First-principles data

crystal & space group & theory & result \\
\hline
RhZn & C2/m & r²SCAN & reflectance at a wavelength of 450 nm 61 %; reflectance at a wavelength of 550 nm 65 %; reflectance at a wavelength of 633 nm 64 %; reflectance at a wavelength of 650 nm 63 % \\
Ca-Ag-Bi compound Ca8Ag2Bi & C2/m & r²SCAN & 4d orbital population per Ag atom (occupied states) 9.9; E_F-referenced center of mass of the occupied Ag 4d partial DOS -5.19 eV; 6s orbital population per Bi atom (occupied states) 1.9; E_F-referenced center of mass of the occupied Bi 6s partial DOS -11.02 eV; 6p orbital population per Bi atom (occupied states) 4.9; E_F-referenced center of mass of the occupied Bi 6p partial DOS -2.56 eV \\
Sc3Al & P63/mmc & r²SCAN & volume per atom 21.9 A^3/atom \\
C8H7O9Tb & P-1 & r²SCAN+rVV10 shifted to the HSE06 gap & long-wavelength index of refraction 1.68; ε_∞ 2.83; real part of the complex refractive index at 589 nm 1.70; Δn (long-wavelength limit) 0.116; birefringence (λ = 589 nm) 0.123; V-number 56 \\